Simulation summary

We ran r²SCAN on molybdenum/germanium(001) and found that its interface energy E_int is 1.32 J/m².

When platinum silicide/aluminum antimonide (001) is calculated with r²SCAN, the interface energy E_int is 0.28 J/m².

We ran r²SCAN on Sc5Pb3 on Ge(001) and found that its interface energy E_int is -0.61 J/m².

We ran r²SCAN on PdCu/4H-SiC(0001) and found that its interface energy E_int is 1.11 J/m².

We ran r²SCAN on titanium/4H-SiC(0001̄) and found that its interface energy E_int is -0.97 J/m².

When CrB on β-Ga2O3(001) is calculated with r²SCAN, the interface energy E_int is 2.65 J/m².

When LaRu₂/In₂AsP(110) is calculated with r²SCAN, the interface energy E_int is -1.12 J/m².

When iridium monosilicide/germanium(001) is calculated with r²SCAN, the interface energy E_int is 1.12 J/m².